Calculated properties

With r²SCAN, we obtain for SnPb2STe2 (space group C2/c) (remark: doubtful) an orientationally averaged effective hole mass (harmonic average) of 0.099 m_e.
Calculations on CdZn3Mg4S8 (space group C2, No. 5) with TM yield an orientationally averaged effective hole mass (harmonic average) of 0.562 m_e.
Calculations on α-elemental boron with r²SCAN yield an orientationally averaged effective hole mass (harmonic average) of 0.274 m_e. Measurements on B (β-rhombohedral, R-3m) find a hole mass of 1.8 m_e.
With LDA, we obtain for Al6Se5S (space group P3m1) an orientationally averaged effective hole mass (harmonic average) of 0.455 m_e.
Calculations on C4F6 (space group R-3m) (at 6 GPa) with LDA (remark: doubtful) yield an orientationally averaged effective hole mass (harmonic average) of 5.328 m_e.
With r²SCAN-L, we obtain for cubic potassium metatantalate (+0.5% isotropic strain within the (110) plane) (remark: doubtful) an orientationally averaged effective hole mass (harmonic average) of 1.566 m_e.
Calculations on NbTaNa2O6 (space group Imm2, No. 44) with AM05 (remark: doubtful) yield an orientationally averaged effective hole mass (harmonic average) of 1.585 m_e.
With r²SCAN, we obtain for magnesium orthogermanate (space group Imma, No. 74) (remark: doubtful) an orientationally averaged effective hole mass (harmonic average) of 2.424 m_e.
Calculations on KSnSb (space group P63mc) with LDA (remark: doubtful: the gap is so narrow that the bands may be inverted) yield an orientationally averaged effective hole mass (harmonic average) of 0.212 m_e.
Calculations on barium chromate(VI) (space group I41/a, No. 88) (external pressure of 10 GPa) with mTASK yield an orientationally averaged effective hole mass (harmonic average) of 2.020 m_e.
With r²SCAN, we obtain for ordered Zr0.75Hf0.25O2 (space group Pmm2, No. 25) (+3% shear deformation between [100] and [010]) (remark: doubtful) an orientationally averaged effective hole mass (harmonic average) of 1.221 m_e.
With mBJ, we obtain for Al5Ga3N8 (space group C222) (remark: doubtful) an orientationally averaged effective hole mass (harmonic average) of 0.645 m_e.
With LDA, we obtain for rocksaline MoMgN2 (uniaxial [11-20] strain of +1%, laterally clamped) an orientationally averaged effective hole mass (harmonic average) of 0.392 m_e, a strain energy per atom of 1.581 meV per atom and a tension-positive uniaxial stress of 5.780 GPa.
With PBEsol, we obtain for ScGa3C3 (space group P63/mmc) an orientationally averaged effective hole mass (harmonic average) of 0.345 m_e, a polycrystalline shear modulus in the Voigt-Reuss-Hill approximation of 127.1 GPa, an E_VRH of 303.2 GPa, a single-crystal elastic constant C11 of 388.0 GPa and a single-crystal elastic constant C12 of 104.5 GPa.
Calculations on C4H10Cl2N10Zn (space group C2/c, No. 15) with r²SCAN (remark: doubtful) yield an orientationally averaged effective hole mass (harmonic average) of 7.938 m_e.
With rVV10, we obtain for C5H4N2O3Se2 (space group P-1, No. 2) (external pressure of 2 GPa) (remark: doubtful) an orientationally averaged effective hole mass (harmonic average) of 1.993 m_e.